Ru2Al3Ga in C2 / DFT-PBEsol (remark: doubtful: two programs disagree under PBEsol) / energy relative to the composition-weighted average of RuAl₂ and RuGa₂ in their Fddd forms -1.375 meV per atom